BeCdSn2P4 (space group I-4)
functional: PBEsol
bulk modulus: 71 GPa

Mg6Se2STe3 (space group P31m)
functional: r2SCAN
bulk modulus: 44 GPa